DFT results

rhombohedral Mn12Ge5 (R32)
functional: PET-OMat-S (machine-learned potential)
mean atomic volume: 13 Å³/atom